A nanosheet of ordered Mo0.75W0.25Se0.5Te1.5 was studied in DFT (r2SCAN) (remark: doubtful: it includes the strain energy of another functional's geometry), where its mixing energy relative to isostructural W2SeTe3 and Mo2SeTe3 sheets equals -0.277 meV/atom.